MgCu2SiS2Se2 (space group Fmm2), (110) surface, 11.0 Å film / r2SCAN / EA 4.17 eV